DFT results

Q: What does r2SCAN+SOC give for Cd on the Zn site (Cd<sub>Zn</sub>) in hexagonal Mg<sub>3</sub>PtPd<sub>2</sub>Zn<sub>3</sub> (P-62m) (1/9 substitution) (remark: doubtful: it includes the strain energy of another functional's geometry)?
A: The substitution energy E<sub>sub</sub> is 0.1 eV.

Q: What does mBEEF give for Sb on the Sn site (Sb<sub>Sn</sub>) (site 3 of 3) in trigonal TiSn<sub>3</sub>S<sub>6</sub>Se<sub>2</sub> (P3m1) (1/12 substitution) (remark: doubtful: the moment doesn't fit the electron count, so bands are partly filled on this k-mesh)?
A: The total spin moment per cell is 0.774 Bohr magnetons and the maximum local spin moment is 0.107 Bohr magnetons.

Q: What does DFT (PBEsol) give for rhombohedral BaCaBiBr (R-3m)?
A: The formation enthalpy is -1.5 eV per atom.

Task: estimate the r2SCAN+D3(BJ)+SOC result for Sb on the Ti site (Sb<sub>Ti</sub>) in δ′-dititanium nitride (I4<sub>1</sub>/amd) (1/20 substitution) (remark: doubtful: it includes the strain energy of another functional's geometry).
Answer: substitution energy E<sub>sub</sub> 4.5 eV

Q: What does DFT (r2SCAN) give for the (0001) facet of rhombohedral Ta<sub>2</sub>Nb<sub>5</sub> (R-3m) (19.9 Å thick)?
A: The mean distance to the closest neighbouring atom is 2.772 Å, the z<sub>max</sub> − z<sub>min</sub> of the slab's atomic positions is 18.32 Å and the shortest interatomic contact is 2.565 Å.

Q: What does hybrid DFT (HSE06) give for P substituting for Te in HfZrCTe (P63mc) (1 in 8)?
A: The substitution energy E<sub>sub</sub> is -0.6 eV.

Q: What does DFT (PBEsol) give for TiNbCSn (P-6m2)?
A: The near-Fermi-level density of states (DOS, window half-width ≈ 0.4 eV) is 0.522 states/eV per atom.

Q: What does r2SCAN+D3(BJ) give for the (110) facet of tetragonal Sc<sub>2</sub>InAlN<sub>4</sub> (P4mm) (11.1 Å thick)?
A: The surface energy per unit area is 1.3 J m-2.

Task: estimate the DFT (r2SCAN) result for Hf substituting for V in Mg2InVO6 (R3) (1 in 4).
Answer: lattice parameter a 5.181 Å, c 14.01 Å, mean dopant–neighbour distance over the 3 closest atoms 2.018 Å and volume change per atom 2.381 %

Q: What does DFT (r2SCAN) give for the (100) surface of Sn5SSe4 (I4/mmm) (4.2 Å film)?
A: The VBM depth below vacuum is 5.0 eV.

Q: What does DFT-LDA give for the (11-20) facet of hexagonal SrZnSi (P6<sub>3</sub>/mmc) (8.5 Å thick)?
A: The electron affinity is 3.3 eV.

Task: estimate the MACE-MPA-0+D3(BJ) (machine-learned potential) result for rhombohedral CdHg<sub>3</sub>S<sub>2</sub>Te<sub>2</sub> (R3m).
Answer: wavenumber of the lowest-lying optical phonon at the Brillouin zone centre (negative if imaginary) 16.12 cm-1

Q: What does hybrid DFT (HSE06) give for the neutral Mg vacancy (V<sub>Mg</sub>) in trigonal Mg<sub>3</sub>PdGa<sub>2</sub>Al<sub>3</sub> (P31m) (27-atom simulation cell, with respect to the elemental phases) (remark: doubtful: it includes the strain energy of another functional's geometry)?
A: The defect formation enthalpy ΔH<sub>f</sub> is 1.4 eV.

Q: What does PBEsol+DMFT give for the (11-20) facet of rhombohedral CrTiSiN (R3m) (8.7 Å thick)?
A: The long-time d-shell moment in the paramagnet (maximum over sites) is 3.805 Bohr magnetons and the largest unscreened (instantaneous) d-shell local moment is 3.984 Bohr magnetons.

Task: estimate the PET-OMat-S (machine-learned potential) result for the (11-20) surface of K3Na3Bi2 (P3m1) (11.3 Å film).
Answer: surface energy per unit area 0.2 J m-2

Q: What does DFT (r2SCAN) give for Ga substituting for Cd in Cd2SnSiAs4 (I-42m) (1 in 8)?
A: The lattice parameter a is 5.881 Å, the c is 12.02 Å, the mean dopant–neighbour distance over the 4 closest atoms is 2.490 Å and the volume change per atom is -0.420 %.